First-principles data

crystal  symmetry  system  functional  remark  largest long-lived d-shell local moment in the paramagnetic state [Bohr magnetons]  largest instantaneous d-electron local moment [Bohr magnetons]
Co2Rh7  P-31m, #162  neutral Co vacancy (V(Co)), 27-atom supercell  PBEsol+DMFT  not the ground state  1.113  1.784